Calculated properties

tantalum pentoxide (space group C2/m, #12), +4.5% shear strain between [001] and [010] by B3LYP -> theoretical E_gap 5.01 eV [measured: unstrained Ta2O5 (phase not stated): band gap = 3.85 eV (crystalline)]
Pd7V (space group I4/mmm, #139), +3% biaxial strain in the (110) plane by vdW-DF3-opt2 -> theoretical E_gap 0.00 eV
AgCu2AsSe4 (space group P-42m) by r2SCAN (remark: doubtful: it relaxed to a cell whose proportions differ from the given one's by over 8%) -> theoretical E_gap 0.00 eV
Al5Ir2Ta (space group I4/mmm, #139), on the lattice of TaCo2Al5 by HSE06 -> theoretical E_gap 0.00 eV